Calculated properties

rev-vdW-DF2 gives ordered Ge0.5Si0.5C [P-6m2, hexagonal] (+1.5% uniaxial strain along [1-100], other dimensions held) an energy relative to the unstrained cell of 4.811 meV/atom and a uniaxial stress, positive in tension of 6.807 GPa.
AM05 predicts that ordered Ga0.75Al0.25P0.25As0.75 [P3m1, trigonal] (+2% biaxial strain in the (0001) plane) has an energy relative to the unstrained cell of 8.606 meV/atom and a mean in-plane stress, positive in tension of 3.132 GPa.
PBEsol predicts that CdMgSSe [R3m] (-1.5% biaxial strain in the (0001) plane) has an energy relative to the unstrained cell of 3.292 meV/atom and a mean in-plane stress, positive in tension of -1.397 GPa.
r²SCAN gives CsBrF2 [Pnnm, orthorhombic] (+0.5% biaxial strain in the (010) plane) an energy relative to the unstrained cell of 0.091 meV/atom and a mean in-plane stress, positive in tension of 0.104 GPa.
LDA gives ordered Ga0.75Al0.25Sb [Amm2, orthorhombic] (+2.4% uniaxial strain along [001], other dimensions held) an energy relative to the unstrained cell of 4.353 meV/atom and a uniaxial stress, positive in tension of 2.056 GPa.
r²SCAN gives ordered Ga0.125Al0.875N [Cmmm, orthorhombic] (-1% biaxial strain in the (001) plane) an energy relative to the unstrained cell of 3.959 meV/atom and a mean in-plane stress, positive in tension of -7.370 GPa.
PBEsol predicts that Pb3Sn3Se2Te4 [C2/m] (+3% biaxial strain in the (010) plane) has an energy relative to the unstrained cell of 14.51 meV/atom and a mean in-plane stress, positive in tension of 2.375 GPa.
PET-OMat-S (machine-learned potential) gives LaGeN2F [Cmcm, orthorhombic] (-2.4% uniaxial strain along [100]) an energy relative to the unstrained cell of 3.510 meV/atom and a uniaxial stress, positive in tension of -2.863 GPa.
PBEsol gives ordered Mg0.25Hg0.125Zn0.625Se [P3m1, trigonal] (+3% uniaxial strain along [11-20], other dimensions held) an energy relative to the unstrained cell of 5.622 meV/atom and a uniaxial stress, positive in tension of 2.443 GPa.
PET-OMAD-S (machine-learned potential) gives Ba2Cu3AgO4 [C2/m] (+1% uniaxial strain along [010]) an energy relative to the unstrained cell of 0.414 meV/atom and a uniaxial stress, positive in tension of 0.799 GPa.
PBEsol predicts that KRb3Pd2H4 [Amm2] (-2.4% uniaxial strain along [010], other dimensions held) has an energy relative to the unstrained cell of 1.610 meV/atom and a uniaxial stress, positive in tension of -1.007 GPa.
r²SCAN gives ordered CdS0.25Se0.75 [Pm, monoclinic] (-1.6% biaxial strain in the (001) plane) an energy relative to the unstrained cell of 3.128 meV/atom and a mean in-plane stress, positive in tension of -1.119 GPa.
r²SCAN predicts that CoPdCu2N [P4/mmm, tetragonal] (-4.5% biaxial strain in the (001) plane, other dimensions held) (remark: doubtful: the cells may be in different spin or electronic states, so their differences needn't come from the stated change) has an energy relative to the unstrained cell of 57.18 meV/atom.
rVV10 predicts that HgB2C8N8 [P-3m1, trigonal] (+3% biaxial strain in the (0001) plane) has an energy relative to the unstrained cell of 3.720 meV/atom and a mean in-plane stress, positive in tension of 1.181 GPa.
PBEsol predicts that ordered PbS0.8Te0.2 [R-3m, rhombohedral] (+2% biaxial strain in the (11-20) plane, other dimensions held) has an energy relative to the unstrained cell of 8.442 meV/atom and a mean in-plane stress, positive in tension of 2.381 GPa.
WC gives altaite (PbTe) (+0.75% uniaxial strain along [110]) an energy relative to the unstrained cell of 0.274 meV/atom and a uniaxial stress, positive in tension of 0.354 GPa.
MACE-MPA-0 (machine-learned potential) predicts that Cu2CdGeSeTe3 [Cm, monoclinic] (-0.75% biaxial strain in the (001) plane) has an energy relative to the unstrained cell of 0.506 meV/atom and a mean in-plane stress, positive in tension of -0.380 GPa.
rVV10 gives ZrP2O6F2 [P-3m1, trigonal] (+1% biaxial strain in the (0001) plane) an energy relative to the unstrained cell of 1.526 meV/atom and a mean in-plane stress, positive in tension of 1.775 GPa.
r²SCAN gives ordered Hf0.5Zr0.5O2 [Pmn2_1, orthorhombic] (+1.5% uniaxial strain along [100]) an energy relative to the unstrained cell of 1.860 meV/atom and a uniaxial stress, positive in tension of 3.930 GPa.
r²SCAN+rVV10 gives kesterite Cu2ZnSnSe4 [I-4] (+1% biaxial strain in the (100) plane) an energy relative to the unstrained cell of 1.012 meV/atom and a mean in-plane stress, positive in tension of 0.707 GPa.
r²SCAN+D3(BJ)-ATM predicts that rhombohedral Sb (+0.5% biaxial strain in the (11-20) plane) has an energy relative to the unstrained cell of 0.346 meV/atom and a mean in-plane stress, positive in tension of 0.359 GPa.
PBEsol gives MgAgAl4 [C2/m] (+1.6% biaxial strain in the (001) plane) (remark: doubtful) an energy relative to the unstrained cell of 2.782 meV/atom.
PBEsol predicts that RbHS [P2_1/m, monoclinic] (+1.5% biaxial strain in the (010) plane) has an energy relative to the unstrained cell of 0.674 meV/atom and a mean in-plane stress, positive in tension of 0.280 GPa.
r²SCAN gives ordered GeS0.2Se0.4Te0.4 [R3m, rhombohedral] (+2% biaxial strain in the (0001) plane, other dimensions held) an energy relative to the unstrained cell of 7.242 meV/atom and a mean in-plane stress, positive in tension of 2.242 GPa.